DFT results

We ran RPBE on r2SCAN geometries on iridium replacing platinum at the intrinsic stacking fault on the (111) plane in Pt (Fm-3m) (remark: not checked against measurements) and found that its segregation energy at the site closest to the fault plane (negative = bound) is 0.029 eV and its E<sub>seg</sub> at the most stable site near the fault, negative for binding is -0.018 eV. When Pt_Al in the outermost atomic layer of Al(111) is calculated with r2SCAN+rVV10 on rescaled rev-vdW-DF2 geometries (remark: the same calculation in rev-vdW-DF2 missed its lab check on pure metals; reference state: run without spin, though it may be magnetic), the impurity segregation energy, E(this site) − E(same site type 4.7 Å deep) is -0.03 eV. We ran HSE06 on r2SCAN geometries on an interstitial hydrogen atom at an extrinsic-type stacking fault lying in the (0001) plane of GaN (P6<sub>3</sub>mc) (charge +1) (remark: not checked against measurements) and found that its energy of segregation from the guest's lower-energy side of the polar fault to its preferred site within or next to the fault (negative when bound) is -0.008 eV. When the Ru vacancy at the I1 stacking fault on (0001) in Ru (P63/mmc) is calculated with DFT (r2SCAN) (remark: not checked against measurements; the reference site may not be converged), the segregation energy at the site closest to the fault plane (negative = bound) is -0.145 eV and the E<sub>seg</sub> at the most stable site near the fault, negative for binding is -0.164 eV. We ran rev-vdW-DF2 on Br in place of one Si atom in the top plane of the Si-terminated MnP-type RhSi(011) surface (axes b < a < c) (remark: this method missed its lab check on pure metals; reference state: a whole plane shifted sideways, so it may depend on the slab's size) and found that its impurity segregation energy, E(this site) − E(same site type 4.2 Å deep) is -2.88 eV. When one Sn atom filling a single Co vacancy 0.1 Å beneath the Co/Si-terminated (100) facet of CoSi (Sn relaxes off the site) is calculated with BEEF-vdW on rescaled rev-vdW-DF2 geometries (remark: the same calculation in rev-vdW-DF2 missed its lab check on pure metals; metastable, as the impurity lies lower away from the site), the impurity segregation energy, E(this site) − E(same site type 4.3 Å deep) is -4.50 eV. We ran PBEsol on rescaled r2SCAN geometries (VASP) on S on P's site at the antiphase boundary on (110) in GaP (F-43m) (after sliding sideways from the ideal structure, charge +1) (remark: not checked against measurements) and found that its segregation energy at the site closest to the fault plane (negative = bound) is 0.519 eV and its E<sub>seg</sub> at the most stable site near the fault, negative for binding is -0.059 eV. When Li interstitial at the (111) coherent twin boundary in ZnSe (F-43m) (a rotation twin, charge +1) is calculated with DFT (r2SCAN) (remark: not checked against measurements), the minimum segregation energy over sites in the planar fault, for the side of the polar fault on which the defect has the lower energy, negative if bound to the fault is -0.001 eV and the minimum segregation energy over sites near the planar fault, for the side of the polar fault on which the defect has the lower energy, negative if bound to the fault is -0.003 eV. We ran PBEsol on r2SCAN geometries on V on Nb's site at the top of the slip by 1/2[1-11] on (110) in Nb (Im-3m) (remark: not checked against measurements; this method finds another magnetic state) and found that its segregation energy at the site closest to the fault plane (negative = bound) is -0.024 eV and its E<sub>seg</sub> at the most stable site near the fault, negative for binding is -0.021 eV. When Ag interstitial at the (111) coherent twin boundary in Ge (Fd-3m) (charge +1) is calculated with r2SCAN (VASP) (remark: not checked against measurements), the E<sub>seg</sub> at the most favorable fault site, negative for attraction to the fault is -0.235 eV. We ran DFT (r2SCAN) on Ge on W's site at the stacking fault on (110) in WSi2 (I4/mmm) (with a shift of 1/4[1-11]) (remark: not checked against measurements) and found that its segregation energy at the site closest to the fault plane (negative = bound) is -0.375 eV and its E<sub>seg</sub> at the most stable site near the fault, negative for binding is -0.430 eV. When N in place of one Ir atom 0.6 Å below the Si-terminated IrSi(011) surface (axes b < a < c, N relaxes off the site) is calculated with BEEF-vdW on rescaled rev-vdW-DF2 geometries (remark: the same calculation in rev-vdW-DF2 missed its lab check on pure metals; reference state: a whole plane shifted sideways, so it may depend on the slab's size), the impurity segregation energy, E(this site) − E(same site type 3.5 Å deep) is -0.36 eV. When Zr substituting for Ta at the (0001) stacking fault in TaSi<sub>2</sub> (P6<sub>2</sub>22) (with a shift of 1/6[2-1-10]) is calculated with PBEsol on r2SCAN geometries (remark: not checked against measurements), the segregation energy at the site closest to the fault plane (negative = bound) is -0.009 eV. When substitutional Ga at a top-layer Ni site of the Ni-terminated δ-Ni<sub>2</sub>Si(100) surface (axes b < a < c) is calculated with rev-vdW-DF2 (remark: this method missed its lab check on pure metals), the impurity segregation energy, E(this site) − E(same site type 4.4 Å deep) is -1.69 eV. When nickel on a copper site at a coherent twin boundary (CTB) on (111) in Cu (Fm-3m) is calculated with DFT (r2SCAN) (remark: not checked against measurements), the segregation energy at the site closest to the fault plane (negative = bound) is 0.021 eV and the E<sub>seg</sub> at the most stable site near the fault, negative for binding is -0.005 eV. When N_Ni in NiSi<sub>2</sub>(111) (Si-terminated, site depth 0.7 Å) (N relaxes off the site) is calculated with RPBE on rescaled rev-vdW-DF2 geometries (remark: the same calculation in rev-vdW-DF2 missed its lab check on pure metals; reference state: a whole plane shifted sideways, so it may depend on the slab's size), the impurity segregation energy, E(this site) − E(same site type 3.8 Å deep) is -0.55 eV. We ran DFT (r2SCAN) on Pb on Ta's site at the top of the slip by 1/2[1-11] on (110) in Ta (Im-3m) (remark: not checked against measurements) and found that its segregation energy at the site closest to the fault plane (negative = bound) is -0.030 eV and its change in fault energy per 1% of sites, estimated for a dilute random solid solution is 12.1 mJ/m². When chromium replacing iridium at the intrinsic stacking fault on the (111) plane in Ir (Fm-3m) is calculated with PBEsol on r2SCAN geometries (remark: not checked against measurements; this method finds another magnetic state), the segregation energy at the site closest to the fault plane (negative = bound) is -0.213 eV. When scandium on a rhodium site at a coherent twin boundary (CTB) on (111) in Rh (Fm-3m) is calculated with PBEsol on r2SCAN geometries (remark: not checked against measurements), the segregation energy at the site closest to the fault plane (negative = bound) is -0.071 eV and the E<sub>seg</sub> at the most stable site near the fault, negative for binding is -0.115 eV. We ran DFT (r2SCAN) on substitutional Zr on the Mo site at the maximum of the generalized stacking fault energy (GSFE) curve for 1/2[1-11] slip on the (110) plane in Mo (Im-3m) (remark: not checked against measurements) and found that its segregation energy at the site closest to the fault plane (negative = bound) is -0.298 eV and its change in fault energy per 1% of sites, estimated for a dilute random solid solution is -7.6 mJ/m². We ran RPBE on r2SCAN geometries on Ni_Sc at the (111) SISF in Al<sub>3</sub>Sc (Pm-3m) (with a shift of 1/3[-1-12]) (remark: not checked against measurements; the reference site may not be converged; a lower structure may be missing) and found that its segregation energy at the site closest to the fault plane (negative = bound) is -0.388 eV. We ran r2SCAN+rVV10 on rescaled rev-vdW-DF2 geometries on F in place of one Ti atom in the top plane of the Si/Ti-terminated C54-TiSi2(131) surface (axes a < b < c, F relaxes off the site) (remark: the same calculation in rev-vdW-DF2 missed its lab check on pure metals; metastable, as the impurity lies lower away from the site; reference state: a host atom moved far off its site) and found that its impurity segregation energy, E(this site) − E(same site type 4.6 Å deep) is -3.63 eV. When carbon replacing gallium at the intrinsic stacking fault on the (111) plane in GaSb (F-43m) (charge +1) is calculated with HSE06 on r2SCAN geometries (remark: not checked against measurements), the dopant segregation energy at the site closest to the fault plane, taken from the side of the polar fault with the lower dopant energy, negative values meaning segregation is favored is 0.001 eV and the minimum segregation energy over sites near the planar fault, for the side of the polar fault on which the defect has the lower energy, negative if bound to the fault is -0.009 eV. We ran PBEsol on rescaled r2SCAN geometries (VASP) on arsenic on a silicon site at a coherent twin boundary (CTB) on (111) in Si (Fd-3m) (charge +1) (remark: not checked against measurements) and found that its segregation energy at the site closest to the fault plane (negative = bound) is -0.018 eV. We ran HSE06 on r2SCAN geometries on Ge on Si's site at the extrinsic stacking fault on (111) in SiC (F-43m) (charge 0) (remark: not checked against measurements) and found that its segregation energy at the site closest to the fault plane (negative = bound) is 0.015 eV and its E<sub>seg</sub> at the most stable site near the fault, negative for binding is -0.018 eV. When Bi_N at the inversion domain boundary with the IDB* structure on the (10-10) plane in AlN (P6<sub>3</sub>mc) (charge 0) is calculated with DFT (r2SCAN) (remark: not checked against measurements), the segregation energy at the site closest to the fault plane (negative = bound) is 0.186 eV and the E<sub>seg</sub> at the most stable site near the fault, negative for binding is -0.065 eV. When substitutional Ta on the Au site at the maximum of the generalized stacking fault energy (GSFE) curve for 1/6[11-2] slip on the (111) plane in Au (Fm-3m) is calculated with RPBE on r2SCAN geometries (remark: not checked against measurements), the segregation energy at the site closest to the fault plane (negative = bound) is 0.114 eV and the E<sub>seg</sub> at the most stable site near the fault, negative for binding is 0.008 eV. When As replacing Zr at the I<sub>2</sub> fault, (0001) plane, in Zr (P6<sub>3</sub>/mmc) is calculated with RPBE on r2SCAN geometries (remark: not checked against measurements), the segregation energy at the site closest to the fault plane (negative = bound) is -0.424 eV. When phosphorus on a tellurium site at a coherent twin boundary (CTB) on (111) in ZnTe (F-43m) (a rotation twin, charge -1) is calculated with HSE06 on r2SCAN geometries (remark: not checked against measurements), the dopant segregation energy at the site closest to the fault plane, taken from the side of the polar fault with the lower dopant energy, negative values meaning segregation is favored is 0.026 eV and the minimum segregation energy over sites near the planar fault, for the side of the polar fault on which the defect has the lower energy, negative if bound to the fault is 0.001 eV. We ran PBEsol on r2SCAN geometries on interstitial helium atom at an I₂-type stacking fault on (0001) in Os (P6<sub>3</sub>/mmc) (remark: not checked against measurements) and found that its E<sub>seg</sub> at the most favorable fault site, negative for attraction to the fault is -0.523 eV. We ran PBEsol on r2SCAN geometries on Ge substituting for Al at the (110) antiphase boundary in RuAl (Pm-3m) (with a shift of 1/2[1-11], after sliding sideways from the ideal structure) (remark: not checked against measurements) and found that its segregation energy at the site closest to the fault plane (negative = bound) is 0.127 eV and its E<sub>seg</sub> at the most stable site near the fault, negative for binding is 0.014 eV. We ran rev-vdW-DF2 on Ni_Si in ScSi(010) (Sc-terminated, site depth 0.4 Å) (axes c < a < b) (remark: this method missed its lab check on pure metals; reference state: run without spin, though it may be magnetic) and found that its impurity segregation energy, E(this site) − E(same site type 5.4 Å deep) is -0.21 eV.